Simulation summary

According to DD-PBE0 on HSE06 geometries, the Cr$_{i}$–In$_{Si}$ center in diamond cubic Si in Fd$\bar{3}$m (charge 0, spin 5/2, about C3v symmetry, nucleus: Si with 4 Si at 2.32 to 2.36 Å, 4.82 Å from the atom with the most spin, mean of 3 alike) (remark: the isotropic part lacks core polarization) has an isotropic ²⁹Si hyperfine coupling a of -6.47 MHz and an axial ²⁹Si hyperfine coupling b (A∥ = a + 2b) of -0.45 MHz.

At the B3LYP-D4/C-PCM level, the fourth transition state in the aqueous cleavage of the Si-N bond of Si(NH2)(OH)2-N(SiH3)2 (a cluster model of silicon nitride) by HF2⁻ with NH4⁺ (3 further explicit waters, etchant at 1 mol/L, its parts already together, associative path; at this point: Si-N breaks) shows a Si-N distance (bond to the leaving group) of 2.420 Å and a magnitude of the imaginary frequency of 99 cm-1.

According to harmonic transition-state theory on r2SCAN+rVV10//rev-vdW-DF2, Rh(cyclo-C(CH$_{2}$)CHCHCHCH)* → Rh* + cyclo-C(CH$_{2}$)CHCHCHCH* on Rh(211) (remark: the same calculation in rev-vdW-DF2 missed its lab check on barriers; an adsorbate's ring lies on the surface, and has nearly left its metal; the slab's lower magnetic state isn't used) has a log10 of the forward rate constant in s⁻¹ (200 °C) of 7.7, a log10 of the forward rate constant in s⁻¹ (300 °C) of 8.6 and a log10 of the forward rate constant in s⁻¹ (400 °C) of 9.3.

According to r2SCAN+rVV10//rev-vdW-DF2, the reaction Sc(N(CH3)2)* + H* → Sc* + HN(CH3)2* on Sc/Si-terminated ScSi(010) (axes c < a < b) (remark: this method puts whole depositions too far uphill) has a reaction energy (each species adsorbed separately) of 1.39 eV.

According to DD-r2SCAN, C on O's site in rutile SnO2 in P42/mnm (net spin 1 μB at charge +5 and 0 μB at charge +4, in a metastable form at charge +5) (remark: it has rearranged away from the named sites; one charge is never the lowest (negative U); the same atoms are lower as another defect; an unsure charge correction) has a transition level above valence band (+5/+4) of 1.31 eV and a transition level below conduction band (+5/+4) of 2.68 eV.

According to HSE06-D3(BJ)//r2SCAN+rVV10, the ligand transfer F* + HfCl4 → Cl* + HfFCl3, which hands Cl to a top Li atom (originally bonded to 5 F) on LiF(100) (1.18 nm² cell) (remark: not checked against measurements) has an adsorption energy before reaction (negative if bound) of -1.30 eV and a reaction energy (from the separated reactants to the separated products) of -0.02 eV.

At the r2SCAN on r2SCAN+rVV10 geometries level, the reaction La-O + NH3 → La-NH2 + H-O of one molecule with one La-O bond in amorphous La2Hf2O7 (at one 2.55 Å bond picked as typical, with the attacked La bonded to 8 O, and the leaving O to 1 Hf and 3 La at angles of 101°, 111° and 115° to the bond) (remark: the same calculation in r2SCAN+rVV10 missed its lab check on reaction energies; a learned potential made the glass; other bonds change too; the search is unsure in glasses with a metal; the attacked bond doesn't fully break; includes a lasting rearrangement of the glass) shows a reaction energy (from the free gas and the empty glass, negative if favourable) of 1.55 eV.

At the HISS level, the O$_{i}$ defect in wurtzite ZnO in P6$_{3}$mc (net spin 1 μB at charge +1 and 0 μB at charge 0) shows a mass-weighted displacement ΔQ between the charge states (+1/0) of 2.90 amu^½ Å and a largest displacement of an atom between the charge states (+1/0) of 0.19 Å.